Computed values

Compound & Symmetry & Method & Remark & E$_{mix}$ (ref. CaMgAu$_{2}$ and LiMgAu$_{2}$, both P4/mmm) [meV/atom] \\
\hline
Au$_{6}$Mg$_{3}$Ca$_{2}$Li & Cmmm & LDA & doubtful: it includes the strain energy of another functional's geometry & 23.74 \\